Computed values

1. amorphous GaZnO_x (Ga/Zn = 1/1), Ga atom (bonded to 4 O; 3.86 Å from the defect) at an O vacancy holding two H (charge +2; as one H on metal and a hydroxyl; the missing O was bonded to 2 Ga and 1 Zn; nearest metals Ga at 1.7 Å, Ga at 2.1 Å, Zn at 2.2 Å, Zn at 3.3 Å and Zn at 3.5 Å): LAK on r²SCAN geometries (remark: such values missed their lab check; a learned potential made the glass; the sign means little, as η is near 1) C_Q(⁷¹Ga) -14.0 MHz
2. a-In–Ga–Zn–O with cation ratio In:Ga:Zn = 1:2:1, Ga atom (bonded to 5 O; 3.31 Å from the defect) at interstitial H (charge +1; as a hydroxyl; nearest metals Ga at 2.4 Å, In at 2.6 Å, In at 2.7 Å, In at 2.9 Å and In at 3.0 Å): DFT-r2SCAN (remark: such values missed their lab check; a learned potential made the glass) C_Q(⁷¹Ga) -24.1 MHz, electric-field-gradient (EFG) asymmetry η 0.39
3. amorphous InGaZnO4 (cooled at 270 K/ps), Ga atom (neighbours O at 1.87, 1.87 and 1.91 Å; H at 1.51 Å; nearest metal In at 2.96 Å; 1.51 Å from the defect) at an O vacancy holding one H (charge -1; as H on metal; the missing O was bonded to 2 In and 1 Ga; nearest metals Zn at 1.7 Å, In at 2.0 Å, In at 2.5 Å, Zn at 3.0 Å and Ga at 3.5 Å): DFT-r2SCAN (remark: such values missed their lab check; a learned potential made the glass; it may ionize in a larger cell; metals trap two of the electrons, and in HSE06 such forms are almost never as stable as charge +1) C_Q(⁷¹Ga) -39.0 MHz, electric-field-gradient (EFG) asymmetry η 0.33
4. a-In–Ga–Zn–O with cation ratio In:Ga:Zn = 1:4:1, Ga atom (bonded to 4 O; 3.37 Å from the defect) at interstitial H (charge +1; as a hydroxyl; nearest metals Ga at 2.5 Å, In at 2.7 Å, Ga at 2.8 Å, In at 3.1 Å and Ga at 3.2 Å): DFT-r2SCAN (remark: such values missed their lab check; a learned potential made the glass) C_Q(⁷¹Ga) 11.8 MHz, electric-field-gradient (EFG) asymmetry η 0.88
5. a-In–Ga–Zn–O with cation ratio In:Ga:Zn = 3:1:1, Ga atom (bonded to 4 O at 1.81 to 1.91 Å), defect-free, quenched sample 2: DFT-r2SCAN (remark: such values missed their lab check; a learned potential made the glass) C_Q(⁷¹Ga) -14.6 MHz, electric-field-gradient (EFG) asymmetry η 0.80
6. a-In–Ga–Zn–O with cation ratio In:Ga:Zn = 1:3:2, Ga atom (bonded to 4 O; 3.64 Å from the defect) at interstitial H (charge -1; as a hydroxyl; nearest metals Zn at 2.4 Å, In at 2.7 Å, Ga at 2.7 Å, Zn at 2.7 Å and In at 2.8 Å): DFT-r2SCAN (remark: such values missed their lab check; a learned potential made the glass; metals trap two of the electrons, and in HSE06 such forms are almost never as stable as charge +1; includes a lasting rearrangement of the glass) C_Q(⁷¹Ga) -13.9 MHz, electric-field-gradient (EFG) asymmetry η 0.58
7. amorphous Ga2O3, Ga atom (with a share of the trapped electrons; neighbours O at 1.86, 1.94, 1.94 and 2.12 Å; nearest metal Ga at 2.54 Å; 1.7 Å from the defect) at an O vacancy (charge 0; the missing O was bonded to 3 Ga; nearest metals Ga at 1.5 Å, Ga at 1.7 Å, Ga at 2.0 Å, Ga at 2.8 Å and Ga at 3.1 Å): DFT-r2SCAN (remark: such values missed their lab check; a learned potential made the glass) C_Q(⁷¹Ga) -14.9 MHz, electric-field-gradient (EFG) asymmetry η 0.59
8. a-In–Ga–Zn–O with cation ratio In:Ga:Zn = 1:1:2, Ga atom (bonded to 4 O at 1.82 to 1.86 Å), defect-free, quenched sample 1: HSE06 on r²SCAN geometries (remark: such values missed their lab check; a learned potential made the glass) C_Q(⁷¹Ga) 11.7 MHz